Simulation summary

[r²SCAN] Zr2IrAl3 [P63/mmc]: ρ = 7.41 g/cm³, energy relative to competing phases = 11 meV per atom, cohesive energy (E_coh) = 5.72 eV/atom, D(EF) = 0.53 per eV per atom